Calculated properties

* bare W(110), reaction MoO2(acac)2 → MoO(acac)2* + O* (MoO2(acac)2 = bis(acetylacetonato)dioxomolybdenum) at a full inhibitor layer of butanethiol (bound by BuSH → C4H9S* + ½ H2; 6.1 per nm²), 1.48 nm² cell, gas at 10 Pa: transition-state theory on rev-vdW-DF2//r2SCAN+rVV10 (remark: not checked against measurements; from a constrained structure, not a true saddle; with estimated vibrations) Arrhenius activation energy of the reaction from the adsorbed state (250 °C) 6.14 eV, log10 of the rate constant of the reaction from the adsorbed state in s⁻¹ (250 °C) -50.0, log10 of the reaction probability per collision (250 °C) -63.9